Simulation summary

crystal, space group, system, method, remark, energy of formation [eV]
hexagonal Hf2PdAl3 intermetallic, P63/mmc, "Al_Hf^0 defect, relative to the pure elements, supercell of 36 atoms", vdW-DF2, doubtful: it includes the strain energy of another functional's geometry, 0.55